Co3InSn2 (P6/mmm), (0001) surface
functional: r²SCAN
ΔE_ads of undissociated H2O at the r²SCAN level: -0.23 eV